First-principles data

We ran PBEsol on MgNb3 (Pm-3n) ((001) plane strained biaxially by +1%) and found that its DOS near E_F (about ±0.2 eV) is 1.369 states/eV per atom, its energy difference ΔE with respect to the unstrained lattice is -0.773 meV/atom and its average in-plane normal stress (+ tensile, − compressive) is 0.382 GPa.